Computed values

Formula  Space group  Method  Reflectivity for light of wavelength 450 nm [%]  Reflectivity for light of wavelength 550 nm [%]  Reflectivity for light of wavelength 633 nm [%]  Reflectivity for light of wavelength 650 nm [%]
Ba2Au3Ga4Ge (barium gold gallium germanide)  No. 115  r2SCAN meta-GGA  54  57  61  61
La3Zn2In3  Cmcm  r2SCAN meta-GGA  54  55  56  56
MnFe2SnN (manganese iron tin nitride)  No. 123  r2SCAN meta-GGA  51  52  53  53
TiNbGe2Sb2  No. 99  r2SCAN meta-GGA  54  53  51  50
Ni2SnAs (nickel tin arsenide)  No. 59  r2SCAN meta-GGA  43  53  60  60
Ta2NbAu intermetallic  No. 123  r2SCAN meta-GGA  53  53  60  60
LaZn10Al2  Fmmm  r2SCAN meta-GGA  73  75  73  73
Na2HgPb intermetallic  No. 63  r2SCAN meta-GGA  59  62  65  64
MgGaAl2 intermetallic  No. 123  r2SCAN meta-GGA  87  88  87  87
Sr2Ga2Al intermetallic  No. 12  r2SCAN meta-GGA  57  54  52  52
PtSb (platinum antimonide)  No. 11  r2SCAN meta-GGA  58  61  61  62
SmAu2Al2 intermetallic  No. 129  r2SCAN meta-GGA  42  46  56  58
Zr2RhIn intermetallic  No. 123  r2SCAN meta-GGA  49  48  52  52
Gd3Rh2Ag intermetallic  No. 123  r2SCAN meta-GGA  42  45  51  52
Ca3YZr2As6 (calcium yttrium zirconium arsenide)  No. 12  r2SCAN meta-GGA  27  42  42  42
NbPd4Cu intermetallic  No. 12  r2SCAN meta-GGA  61  57  59  59
Sc3HfIr4 intermetallic  No. 139  r2SCAN meta-GGA  33  44  56  58
NiRh5Zn4 intermetallic  No. 123  r2SCAN meta-GGA  56  56  56  57
SnNb6S8 (tin niobium sulfide)  No. 147  r2SCAN meta-GGA  41  45  46  46
ScMg14Zr intermetallic  No. 123  r2SCAN meta-GGA  69  71  75  74
Mg5Rh2ZnIn2 intermetallic  No. 127  r2SCAN meta-GGA  62  68  69  70
SrFeB  P4/nmm  r²SCAN+rVV10  30  33  36  36
Ni7Sn intermetallic  No. 225  r2SCAN meta-GGA  61  63  62  63
Ba2PdZn3 intermetallic  No. 69  r2SCAN meta-GGA  50  63  67  67